Calculated properties

- CsCuC2 (space group P42/mmc, no. 131), +1.5% strain applied along the [110] axis: r2SCAN+D3(BJ) energy relative to the unstrained structure 0.084 meV/atom, uniaxial tensile stress (negative in compression) 0.067 GPa
- LaCuO2 (space group P63/mmc, no. 194), (0001)-plane biaxial strain: +1%, cell clamped out of plane: DFT (r2SCAN) energy relative to the unstrained structure 2.268 meV/atom, mean in-plane stress σ_∥ (positive = tensile) 2.239 GPa
- antifluorite lithia, -0.5% strain applied along the [001] axis: WC energy relative to the unstrained structure 0.152 meV/atom, uniaxial tensile stress (negative in compression) -0.967 GPa
- carbon (space group R-3m, no. 166), strained +2.4% in shear between [1-100] and [0001]: DFT (LDA) energy relative to the unstrained structure -0.187 meV/atom, stress in shear -0.148 GPa
- Nb2WCN2 (space group Amm2, no. 38), strained +4.5% in shear between [010] and [001]: PET-OMat-S (machine-learned potential) energy relative to the unstrained structure 13.55 meV/atom, stress in shear 8.977 GPa
- trirutile magnesium tantalate, +0.8% strain applied along the [110] axis: rMS-RPBEl energy relative to the unstrained structure 0.678 meV/atom, uniaxial tensile stress (negative in compression) 2.654 GPa
- aluminum tetraoxycarbide (space group Cmc21, no. 36), -0.5% (001) biaxial strain: DFT (LDA) energy relative to the unstrained structure 0.474 meV/atom, mean in-plane stress σ_∥ (positive = tensile) -1.259 GPa
- bismuthinite (Bi2S3) (space group Pnma), -0.75% biaxial strain in the (100) plane: r2SCAN+D3(BJ)-ATM energy relative to the unstrained structure 0.872 meV/atom, mean in-plane stress σ_∥ (positive = tensile) -0.713 GPa
- TiRh2 (space group Cmmm, no. 65), +0.5% (001) biaxial strain: PET-OMAD-S (machine-learned potential) energy relative to the unstrained structure 0.651 meV/atom, mean in-plane stress σ_∥ (positive = tensile) 1.458 GPa
- Mg3ZnO4 (space group Pm-3m), -4.5% uniaxial strain along [111], other dimensions held: DFT (PBEsol) energy relative to the unstrained structure 21.84 meV/atom, uniaxial tensile stress (negative in compression) -15.99 GPa
- MgY3N (space group Pm-3m), +1.5% biaxial strain in the (001) plane: PET-OMAD-S (machine-learned potential) energy relative to the unstrained structure 4.251 meV/atom, mean in-plane stress σ_∥ (positive = tensile) 1.974 GPa
- Ge3Si11 (space group R3m, no. 160), +2.4% strain applied along the [1-100] axis: GFN1-xTB (tight binding) energy relative to the unstrained structure 4.593 meV/atom, uniaxial tensile stress (negative in compression) 2.730 GPa